La3IrSn2 [Pnma]; DFT-HSE06; theoretical VBM–CBM gap 0.00 eV
PbTlCaNa [F-43m, cubic]; DFT-HSE06; theoretical VBM–CBM gap 0.00 eV
double perovskite ReScSr2O6; DFT-r2SCAN; theoretical VBM–CBM gap 0.17 eV
NiRhNbO6 [P42nm]; DFT-HSE06; theoretical VBM–CBM gap 1.15 eV
LaPt4Cu [P-6m2]; DFT-r2SCAN; theoretical VBM–CBM gap 0.00 eV
Sc3Mg4S8 [C2/m, monoclinic]; DFT-r2SCAN; theoretical VBM–CBM gap 0.00 eV
Rh6NiMn [P4/mmm, tetragonal]; DFT-r2SCAN; theoretical VBM–CBM gap 0.00 eV
cubic Rb2Te; GW (G0W0 from r²SCAN); theoretical VBM–CBM gap 3.72 eV [experiment: Rb2Te (phase not stated): band gap 3.3 eV]
CoZnK2F6 [P4/mmm, tetragonal]; DFT-HSE06; theoretical VBM–CBM gap 5.11 eV
IrPa2S6 [P2_1/c, monoclinic]; DFT-HSE06; theoretical VBM–CBM gap 1.13 eV
WV2Nb8 [C2/m, monoclinic]; DFT-r2SCAN; theoretical VBM–CBM gap 0.00 eV
Tl2ZrP2O8 [P-3, trigonal]; DFT-HSE06; theoretical VBM–CBM gap 5.25 eV